Calculated properties

We ran r2SCAN+rVV10 on the monoclinic YMo2SbO9(10-1) surface (space group C2/c) and found that its γ_surf is 0.58 J m-2.
We ran DFT-r2SCAN on the (100) surface of Zr3GeO8 (space group I-42m) and found that its γ_surf is 1.57 J m-2.
When a (01-12) slab of sapphire (alumina) is calculated with r2SCAN+rVV10, the γ_surf is 2.17 J m-2. Experiment gives Al2O3 (R-3c) a mean surface energy of 1 J/m² (from equilibrium with liquid nickel, sessile drop).
When a (021) slab of orthorhombic Sc3Co2Ge3 (scandium cobalt germanide) (space group Cmcm) (spin polarization neglected) is calculated with DFT-PBEsol, the γ_surf is 1.57 J m-2.
When a (061) slab of orthorhombic Th3Cd2C (thorium cadmium carbide) (space group Cmmm) is calculated with DFT-r2SCAN, the γ_surf is 1.06 J m-2.
When the orthorhombic Gd2InSbO7(011) surface (space group Imma) is calculated with DFT-r2SCAN (remark: may be polar), the γ_surf is 1.33 J m-2.
When a (010) slab of orthorhombic TiV2C2 (titanium vanadium carbide) (space group Immm) is calculated with DFT-r2SCAN, the γ_surf is 2.35 J m-2.
We ran r2SCAN+rVV10 on a (110) slab of tetragonal RbInTe2 (rubidium indium telluride) (space group I4/mcm) and found that its γ_surf is 0.30 J m-2.
We ran r2SCAN+rVV10 on the (20-1) surface of KNb5Te8 (space group C2/m) and found that its γ_surf is 0.30 J m-2.
When the (20-23) surface of Sc2InN (space group P63/mmc) is calculated with DFT-r2SCAN, the γ_surf is 1.41 J m-2.
When a (210) slab of tetragonal Ba4InBi4 intermetallic (space group P42/nmc) is calculated with DFT-r2SCAN, the γ_surf is 0.39 J m-2.
We ran r2SCAN+rVV10 on the (111) surface of K2WSe4 (space group Pnma) and found that its γ_surf is 0.24 J m-2.
When the (10-1) surface of AgTa2Te4 (space group Pm) is calculated with r2SCAN+rVV10, the γ_surf is 0.44 J m-2.
When the hexagonal Lu2NS(10-10) surface (space group P63/mmc) is calculated with DFT-r2SCAN, the γ_surf is 1.30 J m-2.
We ran DFT-r2SCAN on a (100) slab of monoclinic FeNbTe3 (iron niobium telluride) (space group P21/m) and found that its γ_surf is 0.05 J m-2.
When a (101) slab of orthorhombic W2C (ditungsten carbide) (space group Pbcn) is calculated with DFT-r2SCAN, the γ_surf is 2.93 J m-2.